AlB2-type MgB2 (P6/mmm), Br substituting for B, 1 in 48 by HSE06 => substitution energy 2.68 eV
Tl2ReCl6 (Fm-3m), thallium-site zinc (Zn_{Tl}), 1-in-8 replacement by PBEsol (remark: not the ground state; doubtful: the cell's symmetry or starting geometry may have kept it from a lower structure) => substitution energy 2.34 eV
Ti2GaC MAX phase (P63/mmc), Pt substituting for Ga, 1 in 8 by PBEsol => substitution energy 0.29 eV
inverse perovskite Ba3SiO, oxygen-site sulfur (S_{O}), 1-in-8 replacement by r2SCAN+D3(BJ)-ATM => substitution energy 1.66 eV
K2HgTe2 (Ibam), Se substituting for Te, 1 in 12 by r2SCAN+rVV10 (remark: doubtful: it includes the strain energy of another functional's geometry) => substitution energy -0.19 eV
Y5Pd4In (P4/mmm), yttrium-site calcium (Ca_{Y}) (14-fold site), 1-in-20 replacement by r2SCAN (remark: doubtful) => substitution energy 0.24 eV
enargite Cu3AsS4, arsenic-site palladium (Pd_{As}), 1-in-4 replacement by HSE06 (remark: doubtful: it includes the strain energy of another functional's geometry) => substitution energy 1.96 eV
Ni2In3 (P-3m1), Cd substituting for Ni, 1 in 12 by SOGGA => substitution energy 1.21 eV
Na2TaBiO6 (R3), sodium-site mercury (Hg_{Na}) (site 2 of 2), 1-in-8 replacement by PET-MAD-S 1.6 (machine-learned potential) => substitution energy 3.00 eV
SrAg2S2 (P-3m1), strontium-site lead (Pb_{Sr}), 1-in-9 replacement by PBEsol => substitution energy 3.47 eV
A15 niobium-germanium, niobium-site nickel (Ni_{Nb}), 1-in-24 replacement by r2SCAN => substitution energy 0.09 eV
TiVMo6 (P4/mmm), W substituting for V, 1 in 4 by PBEsol => substitution energy 0.14 eV
Pd4Ag3Cu (C2/m), palladium-site nickel (Ni_{Pd}), 1-in-16 replacement by r2SCAN => substitution energy 0.82 eV
Ni2AuSn (I4/mmm), In substituting for Sn, 1 in 8 by r2SCAN (remark: doubtful) => substitution energy -0.33 eV
InBiTe2 (R3m), Hg substituting for In, 1 in 7 by rMS-RPBEl (remark: doubtful: it includes the strain energy of another functional's geometry) => substitution energy 0.37 eV
W5MoIr5Cu (Pm), tungsten-site rhenium (Re_{W}) (site 5 of 5), 1-in-10 replacement by r2SCAN => substitution energy -0.15 eV
SrPd2Bi (R-3m), bismuth-site phosphorus (P_{Bi}), 1-in-8 replacement by r2SCAN+SOC => substitution energy -0.24 eV
EuPt2 (Fd-3m), Ir substituting for Pt, 1 in 16 by HSE06 => substitution energy 0.89 eV
Y2Ir3Si5 (C2/c), Al substituting for Si (site 1 of 3), 1 in 20 by r2SCAN => substitution energy 0.19 eV
Ga6Te5Se, gallium-site tin (Sn_{Ga}) (site 2 of 6) in a sheet, 1-in-18 replacement by HSE06 (remark: doubtful: it includes the strain energy of another functional's geometry) => substitution energy 1.34 eV
La2Cu2O5 (Pbam), Au substituting for Cu, 1 in 8 by vdW-DF3-opt1 (remark: doubtful: it includes the strain energy of another functional's geometry) => substitution energy 2.13 eV
As2SSe2 (P-1), arsenic-site silicon (Si_{As}) (next to 3 Se), 1-in-12 replacement by rev-vdW-DF2 (remark: doubtful: it includes the strain energy of another functional's geometry) => substitution energy 0.02 eV
Mg3HgS4 (P-43m), Bi substituting for Mg, 1 in 12 by PET-OMAD-S (machine-learned potential) => substitution energy 3.26 eV
Sc4InN3 (P63/mmc), scandium-site tantalum (Ta_{Sc}) (3-fold site), 1-in-24 replacement by HSE06 (remark: doubtful: it includes the strain energy of another functional's geometry) => substitution energy 1.52 eV
NiAs-type aluminum arsenide, aluminum-site iron (Fe_{Al}), 1-in-18 replacement by PBEsol => substitution energy 0.98 eV
manganese aluminum (Pm-3m), manganese-site zirconium (Zr_{Mn}), 1-in-16 replacement by r2SCAN => substitution energy 0.60 eV
roquesite (copper indium sulfide), indium-site tantalum (Ta_{In}), 1-in-8 replacement by PET-OMat-S (machine-learned potential) => substitution energy 0.98 eV
infinite-layer CaCuO2, oxygen-site sulfur (S_{O}), 1-in-16 replacement by PBEsol => substitution energy 3.01 eV
Heusler LiNi2Ge, nickel-site manganese (Mn_{Ni}), 1-in-16 replacement by r2SCAN+rVV10 => substitution energy 0.32 eV
MoAl12 (Im-3), molybdenum-site tungsten (W_{Mo}), 1-in-4 replacement by HSE06 => substitution energy 0.57 eV
cubic lanthanum oxide, lanthanum-site tungsten (W_{La}) (site 1 of 2), 1-in-16 replacement by r2SCAN => substitution energy 7.03 eV
TiTaCo2Al4 (P4mm), Hf substituting for Ta, 1 in 4 by vdW-DF-cx (remark: doubtful: it includes the strain energy of another functional's geometry) => substitution energy -0.38 eV